Simulation summary

We ran HSE06 on r²SCAN geometries on an O vacancy with one H 2.5 Å away (charge 0; as H on metal; the missing O was bonded to 1 In, 1 Ga and 2 Zn; the metals nearest to the vacant site are Ga at 1.8 Å, Zn at 2.1 Å, In at 2.4 Å, Zn at 2.5 Å and Ga at 3.3 Å) in amorphous multicomponent oxide with In, Ga and Zn cations in a mole ratio of 1:1:4 (remark: not checked against measurements; a learned potential made the glass; this form is never the stable one in HSE06) and found that its RMS field spread σB of the whole In, Ga and H EPR hyperfine pattern about its center of gravity is 72.1 mT, its rms width of the whole ESR spectrum from In, Ga and H hyperfine coupling with the dominant nucleus omitted is 6.9 mT and its participation ratio (PR) of the spin density as a fraction of a roughly 160-atom cell is 0.038.

We ran LAK on r²SCAN geometries on an O vacancy with one H 2.2 Å away (charge 0; as H on metal; the missing O was bonded to 2 In and 1 Ga; the metals nearest to the vacant site are Ga at 1.7 Å, In at 2.0 Å, In at 2.4 Å, Ga at 3.4 Å and Zn at 3.5 Å) in amorphous multicomponent oxide with In, Ga and Zn cations in a mole ratio of 3:1:2 (remark: not checked against measurements; a learned potential made the glass; this form is never the stable one in HSE06) and found that its RMS field spread σB of the whole In, Ga and H EPR hyperfine pattern about its center of gravity is 100.8 mT, its rms width of the whole ESR spectrum from In, Ga and H hyperfine coupling with the dominant nucleus omitted is 33.3 mT and its participation ratio (PR) of the spin density as a fraction of a roughly 170-atom cell is 0.038.

We ran HSE06 on r²SCAN geometries on an O vacancy holding one H (charge 0; as H on metal; the missing O was bonded to 1 In and 2 Zn; nearest metals Zn at 1.5 Å, Zn at 2.2 Å, In at 2.3 Å, Ga at 3.0 Å and Zn at 3.4 Å) in reduced-density amorphous InGaZnO4 (ρ = 5.53 g cm⁻³) (remark: not checked against measurements; a learned potential made the glass; it may ionize in a larger cell; this form is never the stable one in HSE06) and found that its RMS field spread σB of the whole In, Ga and H EPR hyperfine pattern about its center of gravity is 64.0 mT, its rms width of the whole ESR spectrum from In, Ga and H hyperfine coupling with the dominant nucleus omitted is 5.0 mT and its participation ratio (PR) of the spin density as a fraction of a roughly 170-atom cell is 0.043.

We ran r2SCAN meta-GGA on an O vacancy holding one H (charge 0; with one electron trapped on metals) in amorphous indium gallium oxide with an atomic In:Ga ratio of 1:5 (remark: not checked against measurements; a learned potential made the glass; such forms are almost never the stable ones; some sites may ionize in a larger cell; some sites aren't minima in HSE06; some sites have a separate and much higher structure than the next lower charge's) and found that its standard deviation σ of the entire electron paramagnetic resonance spectrum due to indium, gallium and hydrogen hyperfine splittings, mean of 25 sites is 231.1 mT, its standard deviation σ of the entire electron paramagnetic resonance spectrum due to indium, gallium and hydrogen hyperfine splittings, smallest of 25 sites is 73.3 mT, its SD of the complete ESR hyperfine pattern from In, Ga and H (maximum of 25 sites) is 663.5 mT and its site-to-site scatter (1σ, 25 sites) in the standard deviation of the entire EPR pattern arising from In, Ga and H hyperfine interactions is 167.7 mT.